First-principles data

DD-r²SCAN gives the O$_\text{Ge}$ defect in diamond-cubic Ge (space group Fd-3m) (ground-state structure at each charge state q) an Ω$_{rel}$ for q = -1 with E$_{F}$ at the valence-band maximum of -10.7 Å³, a V$_{rel}$ (q = -1, E$_{F}$ = CBM) of -18.5 Å³, a lowest (most negative or least positive) strain derivative of the formation energy among defect orientations, (001) biaxial tension, charge state -1, Fermi level at the valence band maximum of -3 meV/%, a largest (most positive) strain derivative of the formation energy among defect orientations, (001) biaxial tension, charge state -1, Fermi level at the valence band maximum of 199 meV/%, a strain derivative of the defect formation energy for uniaxial stress along [110] (tensile strain positive), charge state -1, E$_{F}$ at the VBM, minimum over defect orientations of -1 meV/% and a max ∂E$_{form}$/∂ε for [110] uniaxial stress, tension positive, maximum taken over orientations, charge state q = -1, ε$_{F}$ = VBM of 136 meV/%.